Simulation summary

Calculations on diffusion of the interstitial O along the (211) twin boundary in C11b MoSi2 with DFT (r2SCAN) (remark: not checked against measurements) yield a segregation energy of the defect from the MoSi₂ lattice interior (negative = trapped at the boundary) of -2.15 eV.
With r2SCAN molecular dynamics, we obtain for the recoil ejection of Mo from the surface of initially bare Mo(110), then modified (added Cl: 4.8 per nm²) (kick along the outward normal to the Mo atom, which has 10 Mo-Mo and 2 Mo-Cl bonds to the surface and lies 1.82 Å below the highest atom, 0.84 nm² cell at 0 K, one trajectory after a recoil of 9.989 eV) a spin moment inside the atomic spheres of the molybdenum at 13.31 fs of 0.00 μ_B, a spin moment inside the atomic spheres of the molybdenum at 25.01 fs of 1.72 μ_B, a spin moment inside the atomic spheres of the molybdenum at 42.11 fs of 2.98 μ_B, a spin moment inside the atomic spheres of the molybdenum at 62.17 fs of 3.86 μ_B, a spin moment inside the atomic spheres of the molybdenum at 85.78 fs of 4.22 μ_B and a spin moment inside the atomic spheres of the molybdenum at 112.5 fs of 4.38 μ_B.
Calculations on Ir diffusing by the vacancy mechanism in tantalum monocarbide in #225 (replacing carbon, with a carbon-site vacancy as its partner) with RPBE on r2SCAN geometries (remark: not checked against measurements; activation energies built on it missed their lab check) yield an activation energy for migration in three dimensions of 2.81 eV and a peak energy of the highest impurity–vacancy exchange step, measured from the most strongly bound impurity–vacancy pair of 1.94 eV.
Calculations on the band of the O-H stretch of hydrogen-bonded OH bonded to two Hf (one mode per cell) at the reacting site after the step O-H* + ZrCl4 → O-ZrCl3* + HCl on hydroxylated monoclinic HfO2(-111), with 2.3 terminal OH and 2.3 bridging OH per nm² (1.3 nm² cell) with DFT-PBEsol (remark: such values missed their lab check in r2SCAN+rVV10; the product may have lower forms) yield a harmonic frequency of 2562 cm⁻¹.
With r2SCAN on r2SCAN+rVV10 geometries, we obtain for a C atom (in C7H12HfNO; bonded to H, 2 C and Hf; one of 5 alike) of the adsorbed product of the step O-Hf(C5H5)(NMe2)2* + H2O → O-Hf(C5H5)(NMe2)(OH)* + HNMe2 (earlier: HfCp(NMe2)3 binds at O-H and loses NMe2 as HNMe2) on Ta₂O₅ (amorphous, 4.7 surface OH per nm²) (adsorbate coverage of 0.79 per nm²) (remark: one small patch, and a learned potential made the glass; the surface is metastable, as it has a lower form; the product may have lower forms) a net Bader charge of the carbon atom in the ground state of -0.25 e, a QTAIM charge of C in the presence of the core hole, including the hole's charge of -1.27 e, a Bader electrons gained by the adsorbate upon core-hole creation (overestimates the charge transfer) of 0.15 and a spread of the C 1s initial-state shifts across like atoms (highest minus lowest) of 0.12 eV.
Calculations on Hf–O rupture in Hf(OH)₃–OY(OH)₂(H₂O) by O–O-retaining H₂O₂ in aqueous medium (cluster model, doped or mixed HfO₂) (with 3 extra explicit water molecules and 1 M etchant, route where the new group first attaches to the metal) with LC-ωPBE-D3(BJ)/SMD//B3LYP-D4 (remark: this method missed its lab check; the metal has fewer neighbors than in many solids, so may react far more easily than its film; the metal may hold too few waters; ωB97M-V's barriers on metals are below measured ones; forms with a further bridge, which can be much lower, were left out) yield a free energy of activation ΔG_act (25 °C, max. rise from reactants or any prior minimum) of 61.0 kJ mol⁻¹ and a base-10 logarithm of the per-bond Eyring rate in s⁻¹ at 25 °C and an etchant concentration of 1 mol L⁻¹ of 2.1.
Calculations on RhH(CO)₄* → RhH(CO)₃* + CO* on Rh(111) precovered with 7.9 O atoms/nm² (1.01 nm² of surface per periodic cell) with harmonic transition-state theory on rev-vdW-DF2 (remark: this method missed its lab check on clean surfaces' barriers; the layer rearranges into a higher form than its reference, and a lower one may exist; the search may have missed a lower arrangement of the layer; no saddle, and the path may rise further; may be too fast, as any rise to the separated fragments isn't counted) yield a log10 of the reactive sticking probability at 300 °C, assuming no blocking by the layer of 0.0.
With r2SCAN molecular dynamics, we obtain for the recoil ejection of AlBr from the surface of Br/Al(110) at a coverage of 4.4 atoms/nm² (single trajectory, recoil energy 3.15 eV, whole AlBr group kicked along the outward surface normal, 7 Al–Al bonds to the surface, group's Al atom 2.31 Å below the topmost atom, 0.90 nm² cell, 0 K) a rise in potential energy 280.33 fs into the simulation of 2.54 eV and a rise in potential energy 381.62 fs into the simulation of 2.66 eV.
With optB88-vdW on rev-vdW-DF2 geometries, we obtain for an ordered monolayer of the phosphonic acid C11H26NO3P (R-PO(OH)2 → RPO3H* + H*, R = 11-aminoundecyl, H* on a surface anion) on bare anatase TiO2(101) (2.58 molecules per nm², 1 per cell) (remark: not checked against measurements) a per-molecule reaction energy ΔEr (from the uncoated surface and gaseous reactant, ΔEr < 0 favorable) of -3.69 eV.
Calculations on a free-standing (0001) film of 6 cation layers cut from wurtzite (P63mc) GaN (2×2 cell, with 4 × (NH2⁻ added on the positive face and H⁺ added on the negative face) per 35 Å² cell) with r2SCAN+rVV10 (remark: not checked against measurements; includes the effect of the field from its faces' net charge) yield a surface excess stress per side of the slab, parallel to the 6.37 Å cell axis (negative if compressive) of 0.03 N/m, an excess stress per surface transverse to the 6.37 Å cell edge (positive values tensile) of -0.03 N/m and an unsigned excess shear stress τ per film face along the cell's 6.37 Å side of 0.05 N/m.
Calculations on the aqueous cleavage of the Si-Ge bond of Si(OH)2-Ge on an edge of a ten-atom cage cut from silicon and capped with H, as on a (100) face, with Si elsewhere (a cluster model of SiGe) by water (associative pathway in pure water, 3 extra explicit H2O) with ωB97M-V/SMD//B3LYP-D4 (remark: this method missed its lab check; the change with temperature is unreliable; ωB97M-V's barriers for Ge and SiGe are far above those from measured etch rates) yield a free energy of activation ΔG_act (80 °C, max. rise from reactants or any prior minimum) of 57.6 kJ mol⁻¹, a log10 of the reaction rate per bond in 1/s from the Eyring equation for pure water at 80 °C of 4.3, a free energy of activation ΔG_act (160 °C, max. rise from reactants or any prior minimum) of 71.5 kJ mol⁻¹ and a log10 of the reaction rate per bond in 1/s from the Eyring equation for pure water at 160 °C of 4.3.
With rev-vdW-DF2, we obtain for loss of one H from adsorbed SiHN(C(CH₃)(NCH(CH₃)₂))(CH(CH₃)₂) to adsorbed SiN(C(CH₃)(NCH(CH₃)₂))(CH(CH₃)₂) plus adsorbed H on Ni/Si-terminated NiSi(010) in the b < a < c setting (remark: this method missed its lab check) an Ea from the adsorbed reactant of 0.62 eV.